{"compound": "ordered Sn0.5Ge0.5O2", "space_group": "Cmmm", "method": "DFT-PBEsol", "V/N [Å³ per atom]": 10.8}